Calculated properties

## a shorted capacitor of wurtzite Al0.67Sc0.33N (0001) between Pd(001) electrodes, 8 cation planes thick, ordered alloy with zigzag chains of the rarer cation, fcc Pd strained to fit the film, abrupt single-domain model, at the interface that the polarization points away from
r2SCAN+rVV10 results
remark: not checked against measurements; the electrode is strained by up to 6.7%; an electrode reconstructed
number of contacts from film N to electrode Pd, normalized by interface area: 13.3 per nm²
min. contact length (film N to electrode Pd): 2.00 angstrom
mean contact distance d(N_film–Pd_electrode): 2.18 angstrom
number of contacts from film Al to electrode Pd, normalized by interface area: 12.1 per nm²
min. contact length (film Al to electrode Pd): 2.59 angstrom
mean contact distance d(Al_film–Pd_electrode): 2.92 angstrom